Calculated properties

r²SCAN predicts that wz-GaN:Zn,Sn with 16.7% Zn and 16.7% Sn as percentages of all cation sites (0 GPa, Ga₃₂Zn₈Sn₈N₄₈ quasirandom supercell, single configuration) (remark: not checked against measurements) has a lattice constant a of 3.251 Å and a lattice constant c of 5.282 Å.
transition-state theory on optB88-vdW//r²SCAN+rVV10 predicts that 1,2-ethanedithiol adsorbed on methylated amorphous SiO2 (a model of SiOCH), with 2.8 Si-CH3 and 1.4 OH per nm² (1.45 nm² cell) (remark: not checked against measurements; one patch of a glass that a learned potential made; the slab may have a lower form) has a Arrhenius activation energy of molecular desorption (250 °C) of 0.87 eV, a log10 of the rate constant of molecular desorption in s⁻¹ (150 °C) of 6.0, a log10 of the rate constant of molecular desorption in s⁻¹ (250 °C) of 8.0, a log10 of the rate constant of molecular desorption in s⁻¹ (350 °C) of 9.3 and a log10 of the rate constant of molecular desorption in s⁻¹ (450 °C) of 10.2.
rev-vdW-DF2 gives an ordered monolayer of the phosphonic acid C4H11O3P (R-PO(OH)2 → RPO3H* + H*, R = butyl, H* on a surface anion) on bare (1̄11)-oriented monoclinic HfO₂ surface (4.58 molecules/nm², 2 per cell) (remark: this kind of calculation missed its lab check; a proton has passed between the heads, so the equation gives their average form) a monolayer thickness (from the uncoated surface's top atom to the molecules', not counting H) of 7.3 Å.
ωB97M-V/SMD//B3LYP-D4 predicts that the aqueous cleavage of the Si-N bond of SiF3-NHSiH3 (a cluster model of silicon nitride) by water (helped by H3PO4) (3 further explicit waters, etchant at 1 mol/L, associative path) (remark: this method missed its lab check) has a Gibbs energy of the reactant complex relative to the separated reactants (25 °C) of 19.1 kJ/mol, a Gibbs energy of the first intermediate relative to the separated reactants (adduct, 25 °C) of 10.9 kJ/mol, a Gibbs energy of the second transition state relative to the separated reactants (2 H transfers, 25 °C) of 39.0 kJ/mol, a Gibbs energy of the second intermediate relative to the separated reactants (adduct, 25 °C) of -15.3 kJ/mol, a Gibbs energy of the third transition state relative to the separated reactants (Si-O forms, 25 °C) of 2.4 kJ/mol and a Gibbs energy of the third intermediate relative to the separated reactants (adduct, 25 °C) of -28.1 kJ/mol.
r²SCAN predicts that interstitial O in amorphous InGaZnO4 (cooled at 270 K/ps) (at a site where it rests at charge 0 as a peroxide ion, with O bonded to Zn at 2.00 Å, In at 2.07 Å, Ga at 2.30 Å, and O bonded to Ga at 1.95 Å, In at 2.31 Å, In at 2.56 Å) (remark: a learned potential made the glass; not checked against measurements, and a related check on crystals missed; the RPA puts such levels lower in energy; one site in one model; includes a lasting rearrangement of the glass) has a transition level below conduction band (0/-2) of 0.93 eV.
r²SCAN+rVV10 predicts that a C atom (in C3H7Cl2Si; bonded to 2 H, C and Si) of reacted Si(nPr)Cl3 (split into C3H7Cl2Si (on O) and Cl (with no bond to the surface)) on amorphous Al₂O₃ surface at a coverage of 7.2 OH per nm² (coverage 0.90 × 10¹⁴ cm⁻²) (remark: one small patch, and a learned potential made the glass; the surface is metastable, as it has a lower form; other products may be lower) has a bond length C-H of 1.10 Å, a bond length C-C of 1.54 Å, a bond length C-Si of 1.84 Å and a height above the adsorbate-free surface's top heavy atom of 2.4 Å.
RPA on r²SCAN's orbitals predicts that an added K atom in a-SrTiO₃ (q = +1 e, averaged over the simulation cells) (remark: not checked against measurements; a learned potential made the glass; a lower path may be missing; from 1 of 2 cells) has a change from r2SCAN in the barrier to migrate 10 Å from its lowest site of 0.03 eV.
transition-state theory on r²SCAN+rVV10 predicts that the reaction Ru(EtCp)2 → C14H17Ru* + H* (by C-H scission; Ru(EtCp)2 = bis(ethylcyclopentadienyl)ruthenium) at a full inhibitor layer of 2,2,6,6-tetramethyl-3,5-heptanedione (enol) (bound by Hthd → C11H19O2* + ½ H2; 1.9 per nm²) on bare Ru(0001) (1.57 nm² cell, gas at 10 Pa) (remark: not checked against measurements; an unconfirmed saddle; with estimated vibrations) has a Arrhenius activation energy of the reaction from the adsorbed state (250 °C) of 1.26 eV, a log10 of the prefactor of the reaction from the adsorbed state in s⁻¹ (250 °C) of 12.8, a log10 of the rate constant of the reaction from the adsorbed state in s⁻¹ (250 °C) of 0.7, a log10 of the reverse rate constant in s⁻¹ (250 °C) of 12.7 and a log10 of the reaction probability per collision (250 °C) of -12.6.
In experiments on MoSi2 (I4/mmm), the bulk modulus is 193.5 GPa (tetragonal, sample density 6.041 g/cm3, about 97% dense). r²SCAN predicts that MoSi₂ in #139 has a bulk modulus of 219 GPa.
rev-vdW-DF2//r²SCAN+rVV10 predicts that the etch step (*Si)(*SiH)SiF2 + HF(g) + NH3(g) → (*SiH)SiF3 + *SiH + NH3(g) (HF breaking the Si-Si back bond, with NH3 as the proton's relay; once the site has reacted with 1 HF) on Si(110) with a monolayer of H (one on each outermost Si atom) (periodic slab with a lateral area of 1.25 nm²) (remark: r2SCAN+rVV10 missed its lab check on barriers) has an activation barrier (from an intermediate) of 0.20 eV, a transition-state energy (relative to the separated reactants) of -0.86 eV, a reverse barrier (from the adsorbed products) of 1.21 eV and an overall barrier (largest rise from any state to a later one, desorption included) of 0.25 eV.
r²SCAN+rVV10//rev-vdW-DF2 gives the elementary step N₂H₄* → NH₂NH* + H* on Br-covered Mo(110) with 3.6 preadsorbed Br atoms per nm² (simulation cell of 1.12 nm² in the surface plane) (remark: the same calculation in rev-vdW-DF2 missed its lab check on clean surfaces' barriers; any barrier to entering the layer is left out) an energy of the transition state relative to the gas-phase reactant of -1.21 eV.
rev-vdW-DF2 gives the transition state for diffusion of C into the Si-terminated C54-TiSi2(111) surface (axes a < b < c, 1.5 C atoms/nm², between its most stable site up to 2.15 Å deep and that 2.15 to 4.3 Å deep) (remark: the clean surface is partly reconstructed) a largest displacement of a host atom of 0.52 Å and a strain energy of the host lattice of 1.33 eV.
PBEsol gives Ru on Cu's site at the 1/2⟨110⟩ 60° dislocation in Cu in Fm-3m (Burgers vector 1/2⟨110⟩, line along ⟨110⟩, glide plane (111), one defect per 7.6 Å of line) a distance from Ru to its nearest atom (in the bulk) of 2.54 Å and a Löwdin charge of Ru (in the bulk) of -0.52 e.
rev-vdW-DF2 predicts that the sublimation Cu2(C10H19N2)2(s) → Cu2(C10H19N2)2(g) (C10H19N2 has SMILES CC(C)(C)N=C1CCC(C)(C)[N-]1) (P21/c phase, molecular solid, 2 formula units in each primitive cell) (remark: this method missed its lab check on differences between like compounds; this functional's sublimation energies depend on the pseudopotentials) has a static sublimation energy (no vibrations) of 155.4 kJ/mol, a sublimation enthalpy at 298 K of 152.4 kJ/mol, an energy to separate the crystal into unrelaxed molecules of 157.5 kJ/mol and an energy change of a free molecule on relaxing from its shape in the crystal of -2.2 kJ/mol.
r²SCAN on HSE06 geometries predicts that Ti on Si's site in beta-Si3N4 in P63/m (charge -1, spin 1/2, about Cs symmetry, nucleus: N with 2 Si at 1.67 to 1.68 Å and 1 Ti at 1.93 Å, 1.93 Å from the atom with the most spin, mean of 2 alike) (remark: in a test radical the isotropic part was over 25% off the all-electron value) has an isotropic ¹⁴N hyperfine coupling a of -3.16 MHz and an axial ¹⁴N hyperfine coupling b (A∥ = a + 2b) of -0.72 MHz.
PBEsol ΔSCF on r²SCAN+rVV10 geometries predicts that a C atom (bonded to H and 2 C, and to Si of the surface) of intact adsorbed MgCp2 on bare NiSi(010), in the setting Pnma, whose b is the shortest axis (coverage 0.89 per nm²) (remark: not checked against measurements; the thin slab distorts; the surface is metastable, as it has a lower form; partly dissociated, with a bond stretched by over 18%; at best metastable, as a reacted form is lower) has a core-level C 1s binding-energy shift (relative to C bonded to H, 2 C and Mg in gaseous MgCp2, after adding the adsorbate-free surface's work function) of -0.90 eV.